Calculated properties

DFT (LDA) gives Al3P2Sb (Imm2) a mean atomic volume of 22.5 Å3/atom.
MACE-MPA-0 (machine-learned potential) predicts that CsCdTlCl6 (P312) (-0.75% biaxial strain in the (0001) plane) has a strain energy of 0.406 meV/atom and an average in-plane stress (tensile positive) of -0.233 GPa.
DFT (r2SCAN) gives Cu2HgSnSe3Te (Cm) a DOS within ~0.2 eV of EF of 0.055 states/eV per atom.
DFT (r2SCAN) predicts that τ-manganese aluminum has a mean atomic volume of 13.5 Å3/atom.
hybrid DFT (HSE06) gives La2CN2O2 (P-3m1) a calculated energy gap of 5.08 eV.
PBEsol+DMFT predicts that LuScCu4O8 (I-4) has a long-time d-shell moment in the paramagnet (maximum over sites) of 0.328 μ_B, a maximum equal-time d-shell moment of 0.861 μ_B and a m*/m_band of 2.046.
hybrid DFT (HSE06) gives Al3BN2P2 (P3m1) a Debye temperature derived from elastic moduli of 779.6 K.
hybrid DFT (HSE06) predicts that MnRh2Al3 (P4/mmm) (-1.5% biaxial strain in the (001) plane) has a lowest zone-center optical phonon frequency (negative if imaginary) of 113.5 cm⁻¹.